{"compound": "C-substituted InAlP₂ (P-4m2, 12.5% of the Al sublattice, dopant concentration 1.4×10²¹ cm⁻³)", "system": "ordered alloy, periodic array of neutral dopants, at the undoped r2SCAN lattice, site symmetry m, no spin-orbit coupling", "method": "LAK on r2SCAN geometries", "remark": "not checked against measurements; another form is close in energy, and other methods may prefer it", "host-core-aligned shift of the conduction band minimum (CBM) with doping [eV]": 0.146, "spectral weight P_Km(k) of the conduction band edge state [%]": 62, "CBM weight on C [%]": 1.1, "energy of the minority-spin conduction band edge relative to the majority-spin edge [eV]": 0.084}